crystal; system; method; remark; result
(000-1)-oriented 4H-SiC in which every outermost carbon atom carries one hydrogen atom; "etch step (*Si)2CH2 + H(g) → (*Si)CH3 + *Si• (H• breaking the C-Si back bond, from the C side; once the site has reacted with 1 H2), simulation cell of 0.98 nm²"; r2SCAN+rVV10; "on the hexagonally stacked one of this polytype's two terraces; charges from the smooth valence density"; "Bader charge on the reacting Si in the TS 2.51 e; Bader charge on the reacting C in the TS -1.10 e; Bader charge on the reacting H in the TS -0.11 e"
reaction Mo(NH3)Cp2* → Mo(NH3)(Cp)* + (Cp)* on Mo/N-terminated β-Mo2N(001); -; r2SCAN+rVV10//rev-vdW-DF2; "the same calculation in rev-vdW-DF2 missed its lab check; an adsorbate's ring lies on the surface, and has nearly left its metal; the barrier may be far too high, as the path may not begin at the reactant's lowest pose; no saddle was found on the path"; barrier along the proposed path, relative to the adsorbed reactant 0.57 eV
Ga and La co-doped wurtzite AlN (12.5% and 12.5% of cation sites, respectively); fully relaxed, one Al36Ga6La6N48 SQS, uniform switching through the layered hexagonal (P6_3/mmc) structure; r2SCAN; not checked against measurements; "barrier height for polarization switching 314.5 meV per formula unit; end-point energy difference of the switching path (final minus initial) at fixed dopant arrangement 2.3 meV per formula unit; half the switched polarization along c 125.0 μC/cm2"
BF3 adsorbed on GaN(0001), with OH on three in four of the top Ga atoms and H2O on the rest; coverage 0.95 per nm², intact; RPBE-D3//r2SCAN+rVV10; "not checked against measurements; the slab has an unscreened polarization field; the surface is metastable, as it has a lower form"; adsorption energy, defined as E(adsorbate/surface) − E(surface) − E(free adsorbate) -0.89 eV
SiO2 layer on the 4H-SiC(11-20) surface; "C atom (bonded to 3 C at 1.51 to 1.53 Å; 0.5 Å from the defect's centre; 2.7 Å into the 4H-SiC from the interface) at a Si vacancy (charge +2; 2.2 Å into the 4H-SiC from the interface) in a stack"; HSE06; "one small model of the interface; includes a wider rearrangement of the stack; atoms move off their sites"; q_IAO(C) in the ground state 0.19 e
CH3CH(CH3)OH* dissociation to CH3CH(CH3)O* + H* on F/Rh(111) with 9.9 F atoms/nm²; in-plane cell area 1.01 nm²; harmonic transition-state theory on optB88-vdW//rev-vdW-DF2; "the same calculation in rev-vdW-DF2 missed its lab check on clean surfaces' barriers; may be too fast, as any rise to the separated fragments isn't counted"; "log10 of the forward rate constant in s⁻¹ at 200 °C -3.2; log10 of the forward rate constant in s⁻¹ at 300 °C -0.2; log10 of the forward rate constant in s⁻¹ at 400 °C 2.0"
low quartz (silicon dioxide); As_Si–C_O pair, total magnetic moment 1 μB for q = +2 and 0 μB for q = +1; r2SCAN; "it has rearranged away from the named sites; the same atoms are lower as another defect; such values missed their lab check"; "relaxation energy in charge state +2, from the equilibrium geometry of charge state +1 1.02 eV; S_HR in charge state +2, from the geometry of charge state +1 26; effective phonon energy ħΩ in charge state +2, along the +2/+1 configuration coordinate 29 meV; relaxation energy in charge state +1, from the equilibrium geometry of charge state +2 1.35 eV; S_HR in charge state +1, from the geometry of charge state +2 30; effective phonon energy ħΩ in charge state +1, along the +2/+1 configuration coordinate 38 meV"
zinc-blende boron nitride; Cr_B center, charge 0, spin 3/2, about C2v symmetry, nucleus: B with 4 N at 1.53 to 1.58 Å, 2.66 Å from the atom with the most spin, mean of 4 alike; r2SCAN on HSE06 geometries; -; site spin magnetisation (Voronoi-cell integration) 0.019 electrons
net deposition reaction 3 MoI4(gas) + 13 SiCl4(gas) + 8 H2(gas) = Mo3Si(solid) + 12 SiCl3I(gas) + 16 HCl(gas); -; rev-vdW-DF2; this method missed its lab check, putting depositions too far uphill; "electronic contribution to the reaction energy 6.42 eV; Gibbs free energy of reaction at 200 °C and 1 bar partial pressure of each gas 2.99 eV; Gibbs free energy of reaction at 300 °C and 1 bar partial pressure of each gas 2.27 eV; Gibbs free energy of reaction at 400 °C and 1 bar partial pressure of each gas 1.56 eV"
clean W(110); "C atom (in CF; bonded to F, and to 4 W of the surface) of reacted CF2 (split into CF (on W) and F (on W)), adsorbed at a surface density of 0.88 × 10¹⁴ per cm²"; r2SCAN on r2SCAN+rVV10 geometries; other products may be lower; "initial-state Bader charge of C (no core hole) -0.40 e; Bader charge on C in the core-hole state, including the charge of the hole -0.73 e; screening electrons gained by the adsorbate with the core hole (Bader count, which overstates charge transfer) 1.07"
H interstitial in amorphous Ga2O3; structure 7, 180 atoms per cell; HSE06 (relaxed in HSE06) + transition-state theory with r2SCAN prefactors; "a learned potential made the glass; the activation energy is too high, to judge by measurements"; log10 of the diffusion pre-exponential factor D_0 in cm²/s, charge state +1, 100 to 400 °C -1.8
SiF4 on clean Ti(0001); coverage 0.84 per nm², reacted: split into SiF3 (on Ti) and F (on Ti), 1 Si-F bond opened; rev-vdW-DF2; "the same calculation in r2SCAN+rVV10 missed its lab check; the program warned about an electronic state; other products may be lower"; reactive adsorption energy from the gas (negative if exothermic) -3.12 eV